DFT results

Formula & Symmetry & Case & Method & Result \\
\hline
Ti2Mo2CN & I-4m2 & (100) surface, 4.2 Å film & GGA-PBE & average nearest-neighbor distance 2.026 Å; slab thickness between the outermost nuclei 2.781 Å; shortest nearest-neighbor distance 2.007 Å \\
LaNi$_{2}$Ge$_{2}$ & No. 139 & (100) slab, 8.3 Å thick film & GGA-PBEsol & average nearest-neighbor distance 2.448 Å; slab thickness between the outermost nuclei 6.608 Å; shortest nearest-neighbor distance 2.317 Å \\
Sb$_{2}$STe$_{2}$ & No. 160 & two-dimensional structure, N = 3 layers & PBE+D3(BJ) & average nearest-neighbor distance 2.900 Å; vertical height h between the lowest and highest atoms 26.44 Å; average interlayer spacing 9.660 Å \\
anti-CdI2-type Ta$_{2}$C & - & (10$\bar{1}$0) slab, 13.4 Å thick film & GGA-PBEsol & average nearest-neighbor distance 2.151 Å; slab thickness between the outermost nuclei 12.06 Å; shortest nearest-neighbor distance 2.091 Å \\
PtCu & No. 99 & (110) slab, 5.8 Å thick film & LDA & average nearest-neighbor distance 2.516 Å; slab thickness between the outermost nuclei 3.899 Å; shortest nearest-neighbor distance 2.419 Å \\
Cs2TiPCl(11-20) & P-6m2 & slab thickness = 6.4 Å & GGA-PBEsol & average nearest-neighbor distance 2.954 Å; slab thickness between the outermost nuclei 4.807 Å; shortest nearest-neighbor distance 2.218 Å \\
SnSiO$_{4}$ & No. 113 & (100) slab, 9.1 Å thick film & r²SCAN & average nearest-neighbor distance 1.751 Å; slab thickness between the outermost nuclei 8.702 Å; shortest nearest-neighbor distance 1.625 Å \\
Ta$_{2}$NbRu$_{3}$ & No. 123 & (110) slab, 6.4 Å thick film & GGA-PBEsol & average nearest-neighbor distance 2.632 Å; slab thickness between the outermost nuclei 4.529 Å; shortest nearest-neighbor distance 2.576 Å \\
Ag$_{2}$CuSn & No. 31 & (100) slab, 4.6 Å thick film & GGA-PBEsol & average nearest-neighbor distance 2.736 Å; slab thickness between the outermost nuclei 2.484 Å; shortest nearest-neighbor distance 2.713 Å \\
TaWGeSi3 & Amm2 & (010) surface, 6.9 Å film & GGA-PBEsol & average nearest-neighbor distance 2.574 Å; slab thickness between the outermost nuclei 5.219 Å; shortest nearest-neighbor distance 2.459 Å \\
RuCuAl$_{4}$ & No. 97 & (100) slab, 5.9 Å thick film & GGA-PBEsol & average nearest-neighbor distance 2.489 Å; slab thickness between the outermost nuclei 4.636 Å; shortest nearest-neighbor distance 2.471 Å \\
MoNi & - & thin film exposing the (110) face, ~11 Å thick ({100} of the parent cubic lattice), outermost Ni replaced by Pt & GGA-PBEsol & average nearest-neighbor distance 2.594 Å; vertical height h between the lowest and highest atoms 9.296 Å; substituent–host NN distance in the slab 2.615 Å \\
B6As & R-3m & (10-11) surface, 9.7 Å film & GGA-PBEsol & average nearest-neighbor distance 1.768 Å; slab thickness between the outermost nuclei 9.224 Å; shortest nearest-neighbor distance 1.660 Å \\
CoC$_{2}$N$_{2}$S$_{2}$ & No. 12 & two-dimensional structure, N = 3 layers & rVV10 & average nearest-neighbor distance 1.410 Å; vertical height h between the lowest and highest atoms 14.47 Å; average interlayer spacing 5.719 Å \\
InGaN$_{2}$ & No. 160 & (11$\bar{2}$0) slab, 5.1 Å thick film & GGA-PBE & average nearest-neighbor distance 1.952 Å; slab thickness between the outermost nuclei 3.704 Å; shortest nearest-neighbor distance 1.868 Å \\
HfZrO4 & Pc & (010) surface, 15.1 Å film & GGA-PBEsol & average nearest-neighbor distance 2.055 Å; slab thickness between the outermost nuclei 14.27 Å; shortest nearest-neighbor distance 1.956 Å \\